When an F atom (bonded to Hf of the surface) of reacted MoF6 (split into F4Mo (on Hf and O) and 2 × F (on Hf)) on clean monoclinic HfO2(001) surface (coverage 0.95 per nm²) is calculated with HSE06 ΔSCF on r2SCAN+rVV10 geometries (remark: not checked against measurements; the surface is metastable, as it has a lower form; other products may be lower), the core-level F 1s binding-energy shift (relative to F bonded to Mo in gaseous MoF6) is -3.53 eV.